Computed values

formula; symmetry; theory; result
La3RuSn; No. 2; r2SCAN meta-GGA; "mean Bader charge on lanthanum atoms 1.00 e; mean Bader charge on ruthenium atoms -1.43 e; mean Bader charge on tin atoms -1.56 e"
Cu2HfAl; No. 194; r2SCAN meta-GGA; E_form -0.36 eV atom⁻¹